Q: What does r2SCAN give for the (110) face of full-Heusler ScPd2Sn (d_slab = 11.5 Å)?
A: The surface energy σ is 1.20 J/m².

Q: What does r2SCAN+D3(BJ) give for a 2D form of ZrGeSeTe3 (space group Cmc21) (number of layers: 1)?
A: The calculated band gap Eg is 1.20 eV.

Q: What does r2SCAN give for a Hg-on-Ga substitution (next to 3 Pd, 2 Pt and 6 Ti) in Ti2PtPdGa2 (space group P-6m2) (25% Hg doping)?
A: The DOS within ~0.4 eV of EF is 0.598 states/eV per atom.

Q: What does HSE06 give for a (100) film of Rb2PBr5 (about 12 Å thick (on the ordered crystal's own axes))?
A: The calculated minimum direct energy gap is 3.028 eV.

Q: What does PET-OMAD-S (machine-learned potential) give for La3Ir2PtSn3 (space group P-62m)?
A: The G_Hill is 38.75 GPa, the Young's modulus E in the Hill approximation is 103.7 GPa, the elastic stiffness constant C11 is 154.3 GPa, the elastic stiffness constant C12 is 78.95 GPa, the elastic stiffness constant C13 is 85.25 GPa and the elastic stiffness constant C33 is 155.1 GPa.

Task: estimate the HSE06 result for a Si-on-As substitution (next to 3 Al and 1 B) in AlB2As3 (space group P3m1) (sublattice concentration 1/27) (remark: doubtful).
Answer: net μ_spin per cell 0.000 μB and largest atomic spin magnetic moment 0.000 μB

Q: What does HISS give for Zr3PdZn2 (space group P4/mmm)?
A: The calculated band gap Eg is 0.00 eV.

Task: estimate the PBEsol result for a neutral native Pt interstitial in La3Pt4Ge4 (space group Immm) (simulation box of 33 atoms).
Answer: DOS within ~0.4 eV of EF 0.588 states/eV per atom